Calculated properties

NaCuSe in P4/nmm, (100) surface, 10.1 Å film by PBEsol => surface energy 0.4 J m-2
Ge5SSeTe3 in Cm, (010) surface, 6.2 Å film by LDA (remark: doubtful: it includes the strain energy of another functional's geometry) => surface energy 0.5 J m-2
HfPdSi in Pnma, (010) surface, 3.9 Å film by PBEsol => surface energy 2.2 J m-2
monoclinic CsAg3S2 in C2/m, (100) face, 14.6 Å thick layer by MACE-MPA-0 (machine-learned potential) => surface energy 0.4 J m-2
rhombohedral MgCdZn3S5 in R3m, (11-20) face, 5.8 Å thick layer by LDA => surface energy 0.6 J m-2
rhombohedral GdEuO2 in R3m, (11-20) face, 5.7 Å thick layer by MACE-MPA-0 (machine-learned potential) => surface energy 0.6 J m-2
rock-salt LaSe, (001) face, 15.3 Å thick layer by MACE-MPA-0 (machine-learned potential) => surface energy 0.5 J m-2
rhombohedral Zr2CN in R-3m, (10-10) face, 4.7 Å thick layer by PBE => surface energy 3.1 J m-2
trigonal Au2Cu in P-3m1, (0001) face, 19.9 Å thick layer by WC (remark: doubtful: it includes the strain energy of another functional's geometry) => surface energy 0.8 J m-2
C54 TiGe2 in Fddd, (001) surface, 13.1 Å film by r²SCAN => surface energy 1.6 J m-2
rhombohedral ScAlO3 in R-3, (11-20) face, 7.5 Å thick layer by r²SCAN => surface energy 1.7 J m-2
tetragonal scheelite BiVO4, (001) face, 5.8 Å thick layer by r²SCAN => surface energy 0.4 J m-2
orthorhombic Hf2Mo2CN in Cmmm, (100) face, 10.4 Å thick layer by PBEsol => surface energy 2.4 J m-2
orthorhombic PdNiGeSi in Pmn21, (100) face, 3.5 Å thick layer by rSCAN (remark: doubtful: it includes the strain energy of another functional's geometry) => surface energy 1.3 J m-2
α-PbO2-type SnO2 in Pbcn, (100) face, 9.6 Å thick layer by PBE => surface energy 1.5 J m-2
Fe2GaN in P21, (100) surface, 12.2 Å film by PET-OMat-S (machine-learned potential) => surface energy 0.3 J m-2
tetragonal LaAlO3 in I4/mcm, (100) face, 8.1 Å thick layer by WC (remark: doubtful: it includes the strain energy of another functional's geometry) => surface energy 1.6 J m-2
orthorhombic MnCoB2 in Pmn21, (100) face, 9.1 Å thick layer by PBE => surface energy 3.0 J m-2
hexagonal LiZnSb, (10-10) face, 7.7 Å thick layer by SCAN (remark: doubtful: it includes the strain energy of another functional's geometry) => surface energy 0.9 J m-2
trigonal ZrTi2C3 in P-3m1, (10-10) face, 11.0 Å thick layer by CHGNet 0.3.0 (machine-learned potential) => surface energy 2.8 J m-2
orthorhombic GeSiO4 in Pmn21, (100) face, 7.0 Å thick layer by LDA (remark: doubtful: it includes the strain energy of another functional's geometry) => surface energy 2.9 J m-2
orthorhombic Ga2AlAs3 in Cmc21, (110) face, 11.8 Å thick layer by PET-OMAD-S (machine-learned potential) => surface energy 0.6 J m-2
rhombohedral Si2CGe in R3m, (11-20) face, 10.1 Å thick layer by PBEsol => surface energy 0.5 J m-2
orthorhombic Ga2AlN3 in Imm2, (010) face, 18.9 Å thick layer by PBE+D3(BJ) (remark: doubtful: it includes the strain energy of another functional's geometry) => surface energy 2.3 J m-2
tetragonal TiNbO4 in I-4m2, (100) face, 5.9 Å thick layer by PBEsol => surface energy 0.8 J m-2
rock-salt YS in Fm-3m, (001) surface, 8.3 Å film by PBE => surface energy 0.5 J m-2
Co3Mn in Pm-3m, (111) surface, 5.9 Å film by PET-OMat-S (machine-learned potential) => surface energy 2.3 J m-2
rhombohedral In4AlP3As2 in R3m, (11-20) face, 8.4 Å thick layer by PBE => surface energy 0.5 J m-2
orthorhombic TaNbCN in Pmm2, (010) face, 11.0 Å thick layer by r²SCAN (remark: doubtful: it includes the strain energy of another functional's geometry) => surface energy 1.4 J m-2
orthorhombic BaHfTe3 in Pnma, (100) face, 4.0 Å thick layer by PET-OMat-S (machine-learned potential) => surface energy 0.5 J m-2
orthorhombic CaTiO3, (001) face, 10.7 Å thick layer by PBEsol => surface energy 1.0 J m-2
InSb-I, (110) face, 7.0 Å thick layer by BLYP (remark: doubtful: it includes the strain energy of another functional's geometry) => surface energy 0.3 J m-2